Simulation summary

Formula  Case  Functional  Remark  Lowest harmonic frequency in the band [cm^-1]  Maximum harmonic wavenumber among the band's modes [cm^-1]  ω_harm for an E-field along the surface normal [cm^-1]  Harmonic frequency for in-plane polarization [cm^-1]
α-cristobalite SiO2(101) with 4.9 single silanols per nm²  band of the Si-O stretch of OH bonded to Si (mixed with the bend of OH bonded to Si; motion of the slab's own bonds; 8 modes per cell) at the reacting site before the step O-H* + HfBr4 → O-HfBr3* + HBr, 1.6 nm² cell  r²SCAN+rVV10  such values missed their lab check in r2SCAN+rVV10  890  957  926  914